Simulation summary

Compound; Method; Remark; Result
Mn3Al/a-ZrO2 gate stack; r²SCAN; a learned potential made the glass; "work function of the separated electrode 4.134 eV; ideal work of separation with unrelaxed surfaces 2.570 J m⁻²"
crystalline Mo3TaN4 on amorphous HfO2 with 7 O/nm² between them; r²SCAN; a learned potential made the glass; work function of the separated electrode 6.577 eV
MnRu/a-Al2O3 gate stack; r²SCAN; a learned potential made the glass; "work function of the separated electrode 4.426 eV; ideal work of separation with unrelaxed surfaces 1.619 J m⁻²"
crystalline MoWN2 on amorphous Al2O3 with 2 O/nm² between them; r²SCAN; a learned potential made the glass; "work function of the separated electrode 4.908 eV; ideal work of separation with unrelaxed surfaces 2.937 J m⁻²"
crystalline NbOs/a-HfO2 gate stack, with 4.5 interfacial O atoms per nm²; r²SCAN; a learned potential made the glass; "work function of the separated electrode 5.029 eV; ideal work of separation with unrelaxed surfaces 3.327 J m⁻²"
crystalline MoZrN2/a-Al2O3 gate stack, with 2 interfacial O atoms per nm²; r²SCAN; a learned potential made the glass; "work function of the separated electrode 4.543 eV; ideal work of separation with unrelaxed surfaces 3.279 J m⁻²"
NiOs/a-HfO2 gate stack; r²SCAN; a learned potential made the glass; "work function of the separated electrode 4.479 eV; ideal work of separation with unrelaxed surfaces 2.087 J m⁻²"
La3Fe/a-ZrO2 gate stack; r²SCAN; a learned potential made the glass; work function of the separated electrode 2.708 eV
Zr/a-HfO2 gate stack; r²SCAN; a learned potential made the glass; "work function of the separated electrode 3.402 eV; ideal work of separation with unrelaxed surfaces 3.757 J m⁻²"
PdSb/a-ZrO2 gate stack; r²SCAN; a learned potential made the glass; "work function of the separated electrode 4.574 eV; ideal work of separation with unrelaxed surfaces 0.182 J m⁻²"
crystalline Hf3ZrN4/a-HfSiO4 gate stack; r²SCAN; a learned potential made the glass; "work function of the separated electrode 4.938 eV; ideal work of separation with unrelaxed surfaces 0.880 J m⁻²"
Sr3W on amorphous HfO2; r²SCAN; a learned potential made the glass; work function of the separated electrode 2.589 eV
crystalline Ta3WN4 on amorphous Al2O3 with 2 O/nm² between them; r²SCAN; a learned potential made the glass; "work function of the separated electrode 5.769 eV; ideal work of separation with unrelaxed surfaces 2.191 J m⁻²"
Rh3Zn on amorphous ZrO2; r²SCAN; a learned potential made the glass; "work function of the separated electrode 4.522 eV; ideal work of separation with unrelaxed surfaces 1.541 J m⁻²"
largely disordered Al3Ir/a-Al2O3 gate stack, with 2 interfacial O atoms per nm²; r²SCAN; a learned potential made the glass; "work function of the separated electrode 4.279 eV; ideal work of separation with unrelaxed surfaces 2.695 J m⁻²"
crystalline Ta3Ir on amorphous ZrO2 with 7 O/nm² between them; r²SCAN; a learned potential made the glass; "work function of the separated electrode 4.924 eV; ideal work of separation with unrelaxed surfaces 2.594 J m⁻²"